Calculated properties

The (100) surface of CaPd2Sn (Pna21) (7.5 Å film) was studied in MACE-MPA-0 (machine-learned potential), where its γ_surf equals 0.83 J m-2.
a Pd3Sb2(010) slab (No. 72) (10.9 Å thick) was studied in HSEsol (remark: doubtful: it includes the strain energy of another functional's geometry), where its γ_surf equals 0.75 J m-2.
an AlSiP3(100) slab (No. 62) (5.9 Å thick) was studied in DFT-r2SCAN (remark: doubtful: the cells may differ in a second way, such as a distortion that only some of them made, so their differences needn't come from the stated change), where its γ_surf equals 0.57 J m-2.
Within SevenNet-l3i5+D3(BJ) (machine-learned potential), a BaOsF6(11-20) slab (No. 166) (7.5 Å thick) is found to have a γ_surf of 0.34 J m-2.
Within HISS, a MgNbCo2(110) slab (No. 225) (4.2 Å thick) (remark: doubtful: it includes the strain energy of another functional's geometry) is found to have a γ_surf of 1.82 J m-2.
The (11-20) surface of Rb4BeP2 (R-3m) (8.6 Å film) was studied in PET-MAD-S 1.6 (machine-learned potential), where its γ_surf equals 0.34 J m-2.
a SnZrS3(010) slab (No. 62) (3.7 Å thick) was studied in PET-MAD-S 1.6 (machine-learned potential), where its γ_surf equals 0.37 J m-2.
Within r2SCAN+SOC, a V5Ga3(100) slab (No. 119) (3.6 Å thick) (remark: doubtful: it includes the strain energy of another functional's geometry) is found to have a γ_surf of 2.27 J m-2.
a NiIn3(100) slab (No. 136) (10.1 Å thick) was studied in DFT-HSE06 (remark: doubtful: it includes the strain energy of another functional's geometry), where its γ_surf equals 0.77 J m-2.
Within DFT-r2SCAN, a Sr2Ni3(100) slab (No. 71) (8.4 Å thick) is found to have a γ_surf of 0.93 J m-2.
an AuSnBi(11-20) slab (No. 156) (8.4 Å thick) was studied in DFT-r2SCAN (remark: doubtful: it includes the strain energy of another functional's geometry), where its γ_surf equals 0.60 J m-2.
The (101) surface of MoIr2 (I41/amd) (7.6 Å film) was studied in SevenNet-l3i5 (machine-learned potential), where its γ_surf equals 2.95 J m-2.
The (100) surface of Zr2Rh2Au (P4/mbm) (11.0 Å film) was studied in rev-vdW-DF2 (remark: doubtful: it includes the strain energy of another functional's geometry), where its γ_surf equals 2.03 J m-2.
Within DFT-PBEsol, the (110) surface of ScZrRuCo (F-43m) (11.2 Å film) is found to have a γ_surf of 2.11 J m-2.
Within EAM (force field), the (100) surface of CoCu5Al (I4mm) (5.2 Å film) (remark: doubtful: the cells may differ in a second way, such as a distortion that only some of them made, so their differences needn't come from the stated change) is found to have a γ_surf of 1.61 J m-2.
a SmTl3(111) slab (No. 221) (5.5 Å thick) was studied in r2SCAN+SOC (remark: doubtful: it includes the strain energy of another functional's geometry), where its γ_surf equals 0.60 J m-2.
Within r2SCAN+rVV10+SOC, a K2Li2HfSe4(010) slab (No. 12) (8.0 Å thick) (remark: doubtful: it includes the strain energy of another functional's geometry) is found to have a γ_surf of 0.54 J m-2.
Within PET-OMat-S (machine-learned potential), a Ni3InBi(11-20) slab (No. 187) (8.5 Å thick) is found to have a γ_surf of 0.75 J m-2.
a CoIn8(10-10) slab (No. 189) (20.2 Å thick) was studied in DFT (LDA) (remark: doubtful: it includes the strain energy of another functional's geometry), where its γ_surf equals 0.67 J m-2.
Within r2SCAN+SOC, a Ca3Pd4Sn2(010) slab (No. 12) (4.5 Å thick) (remark: doubtful: it includes the strain energy of another functional's geometry) is found to have a γ_surf of 0.95 J m-2.
Within DFT (LDA), a Cu2PS4(101) slab (No. 121) (13.8 Å thick) (remark: doubtful: it includes the strain energy of another functional's geometry) is found to have a γ_surf of 0.39 J m-2.
Within DFT-HSE06, the (110) surface of RhCoAl2 (Fm-3m) (16.4 Å film) (remark: doubtful: it includes the strain energy of another functional's geometry) is found to have a γ_surf of 2.18 J m-2.
a Rb3O4F(100) slab (No. 139) (10.1 Å thick) was studied in DFT-HSE06 (remark: doubtful: it includes the strain energy of another functional's geometry), where its γ_surf equals 0.13 J m-2.
Within PET-OMAD-S (machine-learned potential), a BaIr2Sn2(010) slab (No. 70) (5.8 Å thick) is found to have a γ_surf of 1.03 J m-2.
The (110) surface of Zr4TiIn5 (P4/mmm) (8.7 Å film) was studied in PET-OMAD-S (machine-learned potential), where its γ_surf equals 1.35 J m-2.
a Zn5S3Se2(100) slab (No. 44) (7.7 Å thick) was studied in DFT-PBEsol, where its γ_surf equals 0.47 J m-2.
a RbMoTeO6(11-20) slab (No. 149) (8.0 Å thick) was studied in PET-MAD-S 1.6 (machine-learned potential), where its γ_surf equals 0.17 J m-2.
a Zr2Sn(100) slab (No. 129) (6.1 Å thick) was studied in r2SCAN+rVV10, where its γ_surf equals 1.99 J m-2.
a TiMoC2(10-10) slab (No. 166) (5.3 Å thick) was studied in r2SCAN+rVV10 (remark: doubtful: it includes the strain energy of another functional's geometry), where its γ_surf equals 3.55 J m-2.
Within EAM (force field), the (010) surface of Fe2Pt2PdNi (Cm) (7.6 Å film) is found to have a γ_surf of 2.30 J m-2.
The (101) surface of K2SCl4Br2 (I4/m) (22.7 Å film) was studied in PBEsol+D3(BJ) (remark: doubtful: it includes the strain energy of another functional's geometry), where its γ_surf equals 0.24 J m-2.
Within DFT-PBEsol, the (100) surface of Mg2TaN3 (Cmc21) (5.1 Å film) is found to have a γ_surf of 1.30 J m-2.